{"compound": "GaCsSbH", "space_group": "P3m1", "method": "r2SCAN+rVV10 shifted to the HSE06 gap", "refractive index at long wavelengths": 2.82, "electronic permittivity": 7.96, "refractive index at 589 nm": 2.98, "birefringence at long wavelengths": 0.676, "birefringence at 589 nm": 0.631, "onset of direct absorption at 1 per μm [eV]": 1.37}
{"compound": "AuPt3Ni2", "space_group": "P4/mmm", "method": "r2SCAN", "states at the Fermi level [per eV per atom]": 0.86}
{"compound": "AuAg2Mg3Y3", "space_group": "P-62m", "method": "r2SCAN", "width of hyperbolic range [eV]": 0.00, "mean interband ε2 from 800 to 2500 nm": 36}
{"compound": "potassium iron(III) pyrophosphate", "space_group": "P2_1/c", "method": "r2SCAN+U", "gap slope with pressure [meV/GPa]": 30.6, "computed gap slope with log volume [eV]": -1.68, "computed least direct gap slope with log volume [eV]": -1.52, "log moment slope with log volume": 0.00, "hydrostatic bulk modulus [GPa]": 55.0}
{"compound": "PaScS4", "space_group": "C2/m", "method": "r2SCAN+rVV10", "volume [Å³ per atom]": 25.1}
{"compound": "Ti2CBi", "space_group": "Pmmn", "method": "r2SCAN+rVV10", "states at the Fermi level [per eV per atom]": 0.36}
{"compound": "AuHF6", "space_group": "C2", "method": "r2SCAN+rVV10 shifted to the HSE06 gap", "refractive index at long wavelengths": 1.81, "electronic permittivity": 3.29, "refractive index at 589 nm": 1.86, "birefringence at long wavelengths": 0.133, "birefringence at 589 nm": 0.147, "Abbe number": 21}
{"compound": "Ni3Y2Ge", "space_group": "R-3m", "method": "r2SCAN", "interband ε2 (0.5 eV)": 73, "interband ε2 (0.75 eV)": 64, "interband ε2 (1 eV)": 29, "interband ε2 (1.25 eV)": 27, "interband ε2 (1.5 eV)": 23, "interband ε2 (2 eV)": 13}